[r2SCAN+rVV10] Si(100)-(2×1) with coadsorbed NH2 and H (one pair per dimer, all NH2 along one edge of the dimer row), gain peak (mostly the antisymmetric N-H stretch of weakly hydrogen-bonded NH2 bonded to Si) in the infrared difference spectrum (after less before, reacting groups only, field normal to the surface, 20 cm-1 line width) of the step N-H* + SiMe3(NMe2) → N-SiMe3* + HNMe2, 1.2 nm² supercell (remark: not checked against measurements; this method's intensities are noisy on Si and Ge, and weak ones by twofold or more; the product may have lower forms): ΔIIR gained per cell (equal-height single line) = 6.2 km/mol
[r2SCAN+rVV10] SiO2 (amorphous, surface OH: 4.1 nm⁻²), gain peak (mostly the Si-H stretch of SiH bonded to Cl and two O) in the infrared difference spectrum (after less before, reacting groups only, field normal to the surface, 20 cm-1 line width) of the step O-SiHCl2* + H2O → O-SiHCl(OH)* + HCl (earlier: SiHCl3 binds at O-H and loses Cl as HCl), 1.5 nm² supercell (remark: not checked against measurements; one small patch, and a learned potential made the glass; the product may have lower forms): ΔIIR gained per cell (equal-height single line) = 36 km/mol